Computed values

## IrCo5 (space group C2/m)
r2SCAN + SOC results
magnetic anisotropy constant: 3.23 MJ/m³
magnetic anisotropy energy: 0.28 meV per magnetic atom
magnetic anisotropy field: 4.5 T
magnetic hardness parameter: 1.13
bound on the energy product: 636 kJ/m³
spin magnetisation: 1.79 T